Calculated properties

With r2SCAN+rVV10, we obtain for the band of the scissor of SiH2 bonded to two Si (one mode per cell) at the reacting site before the step SiH2* → Si* + H2(g) (bridging the two atoms of one dimer (Si and Si)) on otherwise unpassivated Si(001)-2×1 surface (cell area 2.4 nm²) a harmonic vibrational frequency of 880 1/cm and an ω_harm (D in place of H) of 645 1/cm.
With r2SCAN+rVV10, we obtain for the band of the bend of OH bonded to Hf and Si (mixed with the torsion of OH bonded to Si; the lower in wavenumber of 2 such; one mode per cell) at the reacting site before the step O-H* + (O)2HfCl2* → (O)3HfCl* + HCl (earlier: HfCl4 binds at O-H and loses Cl as HCl, then the grafted group loses Cl as HCl to another O-H) on amorphous SiO₂ slab bearing 4.1 OH per square nanometer of surface (cell area 1.5 nm²) (remark: such values missed their lab check in r2SCAN+rVV10; one small patch, and a learned potential made the glass; less sure, as it couples to atoms that were held) a harmonic vibrational frequency of 513 1/cm and an ω_harm (D in place of H) of 384 1/cm.
With rev-vdW-DF2, we obtain for the band of the symmetric Mo-Cl stretch of Cl bonded to Mo (one mode per cell) at the reacting site after the step N-H* + MoCl5 → N-MoCl4* + HCl on β-Si3N4(0001) with 6.0 NH2 and 6.0 NH per nm² (1.5 nm² cell) (remark: such values missed their lab check in r2SCAN+rVV10; the product may have lower forms; less sure, as it couples to atoms that were held) a harmonic vibrational frequency of 338 1/cm.